Al2SbAs (space group P-4m2)
functional: rSCAN
remark: doubtful: it includes the strain energy of another functional's geometry
energy of mixing from AlSb and AlAs in the F-43m structure: 38.02 meV/atom